Computed values

Formula	Space group	Functional	Result
Ho3Rh9Sn3Si2	P-62m	DFT (r2SCAN)	density 10.68 g/cm³; energy above competing phases -49 meV/atom; states at Fermi level 0.18 per eV per atom
Cu2GaBSe4	I-4	r2SCAN, averaged at 300 K, over all directions	mean hole mass 0.80 mₑ